DFT results

With DFT-PBEsol, we obtain for the (110) facet of Ag-Ni-Cu-Al compound AgNiCuAl (P4mm) (4.1 Å thick) a specific surface energy of 1.5 J m⁻².